DFT results

[r2SCAN] Na3Ru4O12 in P1: density = 4.46 g/cm³, energy above competing phases = 27 meV/atom, cohesive energy = 4.57 eV/atom
[r2SCAN] TaWMo in P4/nmm: density = 15.57 g/cm³, energy above competing phases = 12 meV/atom, cohesive energy = 7.32 eV/atom, states at Fermi level = 0.36 per eV per atom
[r2SCAN] Cs4BaCaH8 in P4/nmm: density = 3.41 g/cm³, energy above competing phases = 26 meV/atom, cohesive energy = 2.23 eV/atom
[r2SCAN+rVV10] Pt3Rh4Se13 in P-3: density = 8.36 g/cm³, energy above competing phases = 29 meV/atom, cohesive energy = 4.30 eV/atom, states at Fermi level = 0.30 per eV per atom